Computed values

lutetium gold chloride LuAu3Cl6 (space group R-3) by DFT-r2SCAN -> atomic volume 26 Å³ per atom
cesium barium gold germanide CsBaAuGe4 (space group P21/m) by r2SCAN+rVV10 -> atomic volume 30 Å³ per atom
lanthanum aluminum germanide LaAl3Ge3 (space group P63/mmc) by DFT-r2SCAN -> atomic volume 23 Å³ per atom
sodium iron nitride Na2FeN2 (space group Ibam) by DFT-r2SCAN -> atomic volume 13 Å³ per atom